Simulation summary

Task: estimate the r2SCAN+rVV10 result for AlN (101̄0) slab with every top Al bonded to one F and every top N to one H, after 4.3 N/nm² were exchanged, each N for 3 F (0.93 nm² cell) (remark: a rebuilt layer, which a real surface needn't reach).
Answer: ⟨q_Bader⟩ before modification, lifted surface Al bonded to 3 added F 2.53 e and mean Bader charge after the modification, lifted surface Al bonded to 3 F of the added atoms 2.64 e

Q: What does r2SCAN+rVV10 give for a rearranged form of bare β-Si3N4(0001), after adsorbing 4.7 HF per nm² (1.50 nm² cell) (remark: a rebuilt layer, which a real surface needn't reach)?
A: The mean QTAIM (Bader) atomic charge in the starting surface, surface N subsequently bonded to 1 added H is -2.34 e, the post-modification mean Bader charge of surface N bound to 1 added H is -2.01 e, the mean d(N–Si) of intact back bonds, pre-modification, surface N receiving 1 added H is 1.744 Å and the ⟨d(N–Si)⟩ of the intact back bonds after modification for surface N bonded to 1 of the added H atoms is 1.705 Å.

Q: What does r2SCAN+rVV10 give for initially clean Cu₂O(111) with 4.8 adsorbed HBr molecules per nm² (1.24 nm² cell) (remark: a rebuilt layer, which a real surface needn't reach)?
A: The mean QTAIM (Bader) atomic charge in the starting surface, surface O subsequently bonded to 1 added H is -1.08 e, the post-modification mean Bader charge of surface O bound to 1 added H is -1.21 e, the mean d(O–Cu) of intact back bonds, pre-modification, surface O receiving 1 added H is 1.800 Å and the ⟨d(O–Cu)⟩ of the intact back bonds after modification for surface O bonded to 1 of the added H atoms is 1.861 Å.

Task: estimate the r2SCAN+rVV10 result for HF/GeO₂(110) (rutile, 8.4 molecules nm⁻² adsorbed on the clean surface) (1.07 nm² cell) (remark: sensitive to the slab's thickness).
Answer: mean QTAIM (Bader) atomic charge in the starting surface, surface O subsequently bonded to 1 added H -1.23 e, post-modification mean Bader charge of surface O bound to 1 added H -1.27 e, mean d(O–Ge) of intact back bonds, pre-modification, surface O receiving 1 added H 1.787 Å and ⟨d(O–Ge)⟩ of the intact back bonds after modification for surface O bonded to 1 of the added H atoms 1.904 Å

Task: estimate the r2SCAN+rVV10 result for the germanium (110) surface, fully hydrogen-terminated with one H per top Ge atom, after adsorbing 2.2 HCl per nm² (1.36 nm² cell) (remark: a rebuilt layer, which a real surface needn't reach).
Answer: ⟨q_Bader⟩ before modification, lifted surface Ge bonded to 1 added H 0.31 e, mean Bader charge after the modification, lifted surface Ge bonded to 1 H of the added atoms 1.00 e, mean length before the modification step of the back bonds to germanium that remain intact, at a lifted surface germanium atom bonded to 1 of the added hydrogen atoms 2.432 Å and mean length after the modification step of the back bonds to germanium that remain intact, at a lifted surface germanium atom bonded to 1 of the added hydrogen atoms 2.408 Å

Task: estimate the r2SCAN+rVV10 result for OH-terminated Si(111) (one OH per top Si) with 7.8 OH per nm² replaced by F (1.15 nm² cell).
Answer: mean QTAIM (Bader) atomic charge in the starting surface, surface Si subsequently bonded to 1 added F 0.88 e, post-modification mean Bader charge of surface Si bound to 1 added F 0.88 e, mean Si–Si back-bond length before modification, for back bonds that stay intact, surface Si bonded to 1 of the added F 2.351 Å and ⟨d(Si–Si)⟩ of the intact back bonds after modification for surface Si bonded to 1 of the added F atoms 2.344 Å

Q: What does r2SCAN+rVV10 give for initially bare Au(111), after adsorbing 20.6 F per nm² (0.87 nm² cell) (remark: a rebuilt layer, which a real surface needn't reach)?
A: The mean QTAIM (Bader) atomic charge in the starting surface, surface Au subsequently bonded to 1 added F is -0.02 e, the post-modification mean Bader charge of surface Au bound to 1 added F is 0.28 e, the mean Au–Au back-bond length before modification, for back bonds that stay intact, surface Au bonded to 1 of the added F is 2.906 Å and the ⟨d(Au–Au)⟩ of the intact back bonds after modification for surface Au bonded to 1 of the added F atoms is 2.884 Å.